ωB97M-V/SMD//B3LYP-D4 with no outer waters predicts that the [CuI(H₂O)₄]⁺ cation in water (square pyramidal, doublet) has a Wiberg index for the copper–iodine bond of 0.46, a lowest Wiberg index between copper and an aqua ligand of 0.07 and a maximum Cu–OH₂ Wiberg bond index of 0.19.